Calculated properties

crystal & symmetry & system & theory & result \\
\hline
TiNi3Si4 & Pm & neutral Ti vacancy, 32-atom cell & HSE06 & density of states within about 0.4 eV of the Fermi level 0.338 states/eV per atom \\
V₂PtTe₆ & - & chlorine substitutional on tellurium (Cl_Te) (next to 1 Pt and 2 V) in a sheet, substituted fraction x = 1/18 & r2SCAN & density of states within about 0.4 eV of the Fermi level 0.409 states/eV per atom; spin polarisation near the Fermi level 46.25 %; net spin moment of the cell 8.804 μB; largest spin moment on one atom 1.937 μB \\